{"compound": "amorphous 41.6Nb₂O₅·54TiO₂·4.4Ta₂O₅", "method": "r2SCAN+rVV10", "remark": "a learned potential made the glass", "volumetric mass density [g/cm3]": 4.56}
{"compound": "amorphous 64.9ZrO₂·21.3TiO₂·6.4La₂O₃·7.4HfO₂", "method": "r2SCAN+rVV10", "remark": "a learned potential made the glass", "mass per unit volume [g/cm3]": 5.558, "elastic modulus (E) [GPa]": 129.313, "avg. CN of cations": 6.422, "bond length (mean) [Å]": 2.146, "formation energy E_f [eV atom⁻¹]": -3.620}
{"compound": "amorphous Si₅As₉Sb₁₀S₇₆", "method": "a learned potential", "density (d) [g/cm3]": 2.673, "number of atoms per unit volume [atoms/nm³]": 36.022}
{"compound": "amorphous Co65Fe15B13Ta7", "method": "DFT (r2SCAN)", "remark": "a learned potential made the glass", "volumetric mass density [g/cm3]": 9.35}